Computed values

1. MoV3O8 in C2/m: HSEsol maximum spin magnetic moment on a single atom 1.692 μ_B
2. Tl-2201 (Tl-2201) in I4/mmm, tetragonal: DFT-PBE maximum spin magnetic moment on a single atom 0.003 μ_B
3. SrFe$_{2}$P$_{4}$O$_{14}$ in P$\bar{1}$, triclinic, spins ferromagnetic: PBEsol0 maximum spin magnetic moment on a single atom 4.095 μ_B
4. hematite (ferric oxide), spins ferromagnetic: DFT-HSE06 maximum spin magnetic moment on a single atom 4.263 μ_B; vs observed: Fe2O3 (hematite, R-3c): ordered moment = 4.9 μB (for Fe, bulk)
5. LaAs2FeO6 in R3m: DFT-HSE06 maximum spin magnetic moment on a single atom 4.207 μ_B
6. SrCaMn$_{2}$O$_{6}$ in Fm$\bar{3}$m, cubic, on the lattice of SrCaTi2O6: DFT-PBEsol maximum spin magnetic moment on a single atom 2.689 μ_B
7. FeAl$_{2}$F$_{9}$ in P$\bar{3}$m1, trigonal: PBE+U maximum spin magnetic moment on a single atom 4.470 μ_B
8. Y$_{2}$TiCrO$_{7}$ in Cmc2$_{1}$, orthorhombic: PBE+U maximum spin magnetic moment on a single atom 2.130 μ_B
9. EuNb$_{2}$O$_{6}$ in P4/mmm, tetragonal: DFT-PBEsol maximum spin magnetic moment on a single atom 6.416 μ_B
10. HgNi$_{2}$As$_{2}$O$_{8}$ in Fddd, orthorhombic: DFT-r2SCAN maximum spin magnetic moment on a single atom 1.690 μ_B
11. CsKMnF$_{6}$ in F$\bar{4}$3m, cubic, on the lattice of CsRbMnF6: PBEsol+U maximum spin magnetic moment on a single atom 2.526 μ_B
12. TaVSe5 in I4mm: DFT (LDA) (remark: doubtful) maximum spin magnetic moment on a single atom 0.000 μ_B
13. K$_{3}$PdMnO$_{4}$ in Cmcm, orthorhombic: DFT-r2SCAN maximum spin magnetic moment on a single atom 3.600 μ_B
14. MnPd3O4 in Pm-3n: DFT-r2SCAN maximum spin magnetic moment on a single atom 4.580 μ_B
15. Ba$_{4}$AlFeNb$_{2}$O$_{12}$ in Amm2, orthorhombic, +4.5% uniaxial strain along [010]: vdW-DF-cx maximum spin magnetic moment on a single atom 3.876 μ_B
16. Cr$_{4}$OS$_{3}$Cl$_{4}$ in Pmm2, orthorhombic: HSEsol maximum spin magnetic moment on a single atom 3.111 μ_B